| Compound | Theory | Stable charge state at midgap Fermi level [e] |
|---|---|---|
| CF-for-S substitution in a suspended 2H-WS<sub>2</sub> monolayer | rev-vdW-DF2 | -1 |